First-principles data

| compound | space group | system | method | density of states N(E) averaged over approximately E_F ± 0.4 eV [states/eV per atom] | degree of spin polarisation around E_F [%] | largest local magnetic moment (spin contribution) [Bohr magnetons] |
|---|---|---|---|---|---|---|
| cubic KFeO3 | #221 | parallel spins | r2SCAN | 0.358 | -53.84 | 2.853 |